Calculations on Ni6TaSb (space group Cmmm) with r²SCAN yield a density of 11.11 g/cc, a ⟨dNN⟩ of 2.569 Å, a lattice parameter along the a axis of 5.165 Å, a b-axis length of 7.332 Å, a length of lattice vector c of 5.170 Å and a ⟨d⟩ from the Ta site to its 12 NNs of 2.582 Å.